Formula & Symmetry & System & Theory & Calculated bandgap energy [eV] \\
\hline
C8H6Br2N2 & Pca21 & - & DD-r²SCANH & 5.2 \\
rhombohedral WGa3Sc3O12 & R3 & lattice parameters set to Sc3In3WO12 values & DFT-HSE06 & 4.6 \\
rhombohedral Bi2ZnK2Cs2 & R-3m & - & PBE0 & 1.7 \\
MnPdSeS3 & Cm & +1.6% uniaxial strain along [010], other dimensions held & SCAN+rVV10 & 0.0 \\